{"compound": "antiperovskite InNi3N", "system": "(3 1 0) slab, NM calculation", "method": "r²SCAN", "electron work function [eV]": 4.57}
{"compound": "orthorhombic Sc3PN", "space_group": "Pnma, No. 62", "system": "(1 2 1) slab", "method": "r²SCAN", "electron work function [eV]": 2.80}
{"compound": "cubic GaAgY2", "space_group": "Fm-3m, No. 225", "system": "(1 1 1) slab", "method": "r²SCAN", "electron work function [eV]": 3.10}
{"compound": "Sr3Ni4Cu2P6", "space_group": "Immm", "system": "(130) surface, no spin", "method": "r²SCAN", "electron work function [eV]": 3.73}
{"compound": "orthorhombic GaY2Ge2", "space_group": "Immm, No. 71", "system": "(1 1 0) slab", "method": "r²SCAN", "electron work function [eV]": 4.27}
{"compound": "LiTa5Ru6", "space_group": "Immm", "system": "(101) surface", "method": "r²SCAN", "electron work function [eV]": 3.95}
{"compound": "triclinic V2AgO6", "space_group": "P-1, No. 2", "system": "(0 1 -2) slab", "method": "r²SCAN", "electron work function [eV]": 7.01}
{"compound": "monoclinic Ni3Fe2", "space_group": "C2/m, No. 12", "system": "(2 0 -1) slab", "method": "r²SCAN", "electron work function [eV]": 3.95}
{"compound": "rhombohedral ordered W0.875Mo0.125", "space_group": "R-3m, No. 166", "system": "(12-32) slab", "method": "r²SCAN", "electron work function [eV]": 4.27}
{"compound": "orthorhombic GaTb3S2", "space_group": "Immm, No. 71", "system": "(1 0 3) slab", "method": "r²SCAN", "electron work function [eV]": 3.24}
{"compound": "WSi", "space_group": "P213", "system": "(110) surface", "method": "r²SCAN", "electron work function [eV]": 4.87}
{"compound": "monoclinic Zn2Hf4O", "space_group": "C2/m, No. 12", "system": "(3 1 -1) slab", "method": "r²SCAN", "electron work function [eV]": 4.01}
{"compound": "orthorhombic Pt3MoSi4", "space_group": "Pnma, No. 62", "system": "(0 0 1) slab", "method": "PBEsol", "electron work function [eV]": 4.70}
{"compound": "hexagonal ZnNi3Ti2", "space_group": "P63/mmc, No. 194", "system": "(11-20) slab", "method": "r²SCAN", "electron work function [eV]": 4.19}
{"compound": "orthorhombic V6Si5", "space_group": "Ibam, No. 72", "system": "(0 3 1) slab", "method": "PBEsol", "electron work function [eV]": 4.28}
{"compound": "tetragonal Be2CuRu", "space_group": "P4/mmm, No. 123", "system": "(1 1 1) slab", "method": "r²SCAN", "electron work function [eV]": 4.84}
{"compound": "cubic ordered RuSn0.0625Si0.9375", "space_group": "Fm-3m, No. 225", "system": "(2 1 1) slab", "method": "r²SCAN", "electron work function [eV]": 4.70}
{"compound": "tetragonal Pt4KGe2", "space_group": "P42/mnm, No. 136", "system": "(2 1 1) slab", "method": "r2SCAN+rVV10", "electron work function [eV]": 3.50}
{"compound": "hexagonal Rh3W", "space_group": "P63/mmc, No. 194", "system": "(30-31) slab", "method": "r²SCAN", "electron work function [eV]": 4.90}
{"compound": "tetragonal Sn3Pd12Ta", "space_group": "P4/mmm, No. 123", "system": "(1 1 4) slab", "method": "RPBE", "electron work function [eV]": 4.63}
{"compound": "Fe2NiB", "space_group": "Pnma", "system": "(001) surface", "method": "r²SCAN", "electron work function [eV]": 4.76}
{"compound": "monoclinic NiSc3Ge3", "space_group": "C2/m, No. 12", "system": "(2 0 -1) slab, NM calculation", "method": "r²SCAN", "electron work function [eV]": 3.19}
{"compound": "hexagonal SnZrCu2", "space_group": "P63/mmc, No. 194", "system": "(10-12) slab", "method": "PBEsol", "electron work function [eV]": 4.12}
{"compound": "trigonal Zr3Sc2N4", "space_group": "P-3m1, No. 164", "system": "(10-13) slab", "method": "PBEsol", "electron work function [eV]": 2.96}